DFT results

compound	system	theory	remark	result
amorphous In-Ga-Zn oxide (In:Ga:Zn = 3:2:1)	In atom (bonded to 5 O; to 6 O without the defect; 2.23 Å from the defect) at an O vacancy (charge +2; the missing O was bonded to 2 In and 2 Ga; nearest metals In at 2.2 Å, Ga at 2.2 Å, Ga at 2.3 Å, In at 2.4 Å and In at 3.0 Å)	LAK on r²SCAN geometries	such values missed their lab check, which had only other elements; a learned potential made the glass; includes a lasting rearrangement of the glass	quadrupole coupling C_Q of ¹¹⁵In -261 MHz
CH3CC adsorbed on Si-terminated NiSi2(111)	-	RPBE//rev-vdW-DF2	the same calculation in rev-vdW-DF2 missed its lab check	formation energy (against CH4(g) and H2(g)) 4.82 eV
scission of surface-bound Co(PF2)(PF3)2 into surface-bound Co(PF3)2 and PF2 on the Al/Co termination of CoAl(110)	-	harmonic transition-state theory on RPBE//rev-vdW-DF2	the program warned about an electronic state; no saddle, as the path falls straight to the products	log10 of the forward rate constant in s⁻¹ (200 °C) 10.2; log10 of the forward rate constant in s⁻¹ (300 °C) 10.6; log10 of the forward rate constant in s⁻¹ (400 °C) 10.9
β-Si3N4	antimony at the nitrogen position (SbN), charge -1, spin 1/2, on the N site with 3 Si at a mean 1.74 Å, about Cs symmetry, nucleus: Si with 4 N at 1.68 to 1.75 Å, 3.1 Å from the atom with the most spin, mean of 2 alike	HSE	this charge is never the stable one; the isotropic part lacks core polarization	principal ²⁹Si hyperfine value (smallest in size) -97.4 MHz; principal ²⁹Si hyperfine value (middle in size) -98.1 MHz; principal ²⁹Si hyperfine value (largest in size) -115 MHz
the gas-phase abstraction TiI4 + SiCl3 → TiI3 + SiCl3I	-	ωB97X-D3(BJ)	-	Hirshfeld charge on the Ti in the first product 0.28 e; Si-I distance (new bond in the second product) 2.39 Å; Si-I Mayer bond order (new bond in the second product) 1.24; Hirshfeld charge on the Si in the second product 0.29 e
hexagonal La2O3	lanthanum vacancy defect (VLa), net magnetization 0 μB (q = -1), 1 μB (q = -2), metastable geometry for q = -2	r²SCAN	one charge is never the lowest (negative U); this method missed its lab check	transition level above valence band (-1/-2) 1.14 eV; transition level below conduction band (-1/-2) 3.09 eV
InGaZnO4 in the amorphous phase	O atom (bonded to 2 In and 1 Ga; 3.54 Å from the defect) at an O vacancy holding two H (charge 0; as one H on metal and a hydroxyl; the missing O was bonded to 3 In; nearest metals In at 2.0 Å, In at 2.1 Å, In at 2.3 Å, Zn at 3.0 Å and Zn at 3.2 Å)	r²SCAN	such values missed their lab check; a learned potential made the glass; it may ionize in a larger cell; includes a lasting rearrangement of the glass	quadrupole coupling C_Q of ¹⁷O 4.96 MHz; field-gradient asymmetry η 0.34
polar orthorhombic HfO2 (space group 29) with cation-site Mg at 3.12% and compensating O vacancies on 1.56% of the O sublattice	(001) film, in-plane biaxial strain +3%, a single quasi-random Hf31MgO63 configuration	GGA-PBEsol	not checked against measurements	lattice constant a 5.377 Å; lattice constant b 5.166 Å; lattice constant c 4.974 Å